When Fe5 Sn1 (space group Cmmm) is calculated with MVS, the average DOS within approximately ±0.2 eV of the Fermi level is 0.700 states/eV per atom, the spin polarization around the Fermi energy is -59.80 % and the largest on-site spin moment is 2.871 μB.